DFT results

PBE+D3(BJ) gives ZrPtSe4 (P2/m) a mean atomic volume of 22.2 Å3/atom.